[r2SCAN meta-GGA] amorphous indium gallium zinc oxide with an atomic ratio of In:Ga:Zn = 4:2:3, O atom (bonded to 1 In, 1 Ga and 1 Zn; 3.55 Å from the defect) at interstitial H (charge -1; as H on metal; nearest metals In at 1.7 Å, In at 2.4 Å, In at 3.1 Å, Zn at 3.3 Å and Zn at 3.6 Å) (remark: such values missed their lab check; a learned potential made the glass; usually not the lowest form at this charge): ¹⁷O quadrupolar coupling constant C_Q = 4.71 MHz, asymmetry parameter η of the electric field gradient tensor = 0.54